Calculated properties

We ran HSE06 on CaZn7O8 (P3m1) and found that its computed widest gap near the Fermi level is 2.768 eV and its computed gap between filled and empty levels is 2.768 eV.
We ran PBEsol on V4ZnGeC2 (P-6m2) (remark: without LO-TO splitting) and found that its highest zone-center phonon is 726 cm⁻¹.
We ran vdW-DF3-opt2 on a W_{Ir} center in A15 V3Ir (Pm-3n) (substituted fraction x = 1/8) and found that its density of states within about 0.4 eV of the Fermi level is 0.821 states/eV per atom.
When a Pt_{Al} center in hcp Al (substituted fraction x = 1/36) is calculated with optB88-vdW (remark: doubtful: it includes the strain energy of another functional's geometry), the substitution energy is -1.7 eV.